First-principles data

| Formula | Case | Method | Remark | Result |
|---|---|---|---|---|
| a-InGaZnO (In:Ga:Zn = 3:1:2) | In atom (neighbours O at 2.11, 2.11, 2.14, 2.17 and 2.19 Å; H at 2.40 Å; nearest metal In at 3.16 Å; 2.4 Å from the defect) at interstitial H (charge 0; as H on metal; nearest metals In at 2.4 Å, Zn at 2.7 Å, Zn at 2.8 Å, Zn at 3.0 Å and In at 3.1 Å) | HSE06 on r2SCAN geometries | a learned potential made the glass; the structure isn't a minimum in HSE06; this form is never the stable one in HSE06 | s-projected atomic spin population (PAW sphere) -0.007 electrons; n_p↑ − n_p↓ within the atomic PAW sphere -0.004 electrons; atomic d spin population ρ_d within the PAW radius 0.005 electrons |
| amorphous InGaZnO4 (cooled at 3 K/ps) | O atom (bonded to 1 In, 1 Ga and 2 Zn; to 1 Ga and 2 Zn without the defect; 3.85 Å from the defect) at an O vacancy (charge +2; the missing O was bonded to 3 Ga; nearest metals Ga at 1.7 Å, Ga at 2.1 Å, Ga at 2.7 Å, Ga at 2.7 Å and In at 3.3 Å) | r²SCAN | not checked against measurements; a learned potential made the glass; includes a lasting rearrangement of the glass; without the cell's charged background, about 0.2 eV higher per unit of positive charge; with the core hole its sign may differ | initial-state O 1s core-level shift (CLS) from the mean O binding energy in the defect-free film -0.12 eV; O 1s binding energy shift in the initial-state approximation, relative to the same atom without the defect 0.15 eV |